DFT results

TiSi2 (space group Cmcm), Ar trapped at a vacancy of Si, the lowest of the inequivalent Si sites by PBEsol on rescaled r2SCAN geometries (remark: not checked against measurements; the lowest interstitial has a host atom off its site, which may take a high barrier to reach; the small cell strains the interstitial, raising its energy; includes the vacancy's move to another kind of site) → log10 of the vacancies per host atom needed to trap half of the Ar (100 °C) -66.1, log10 of the vacancies per host atom needed to trap half of the Ar (400 °C) -36.9, log10 of the vacancies per host atom needed to trap half of the Ar (800 °C) -23.2
pentatitanium trisilicide (space group P6_3/mcm, hexagonal), Ar bound to the Ti vacancy, energetically most favorable Ti site by r2SCAN (remark: not checked against measurements; includes the vacancy's move to another kind of site) → log10 of the vacancies per host atom needed to trap half of the Ar (100 °C) -13.7, log10 of the vacancies per host atom needed to trap half of the Ar (400 °C) -8.3, log10 of the vacancies per host atom needed to trap half of the Ar (800 °C) -5.8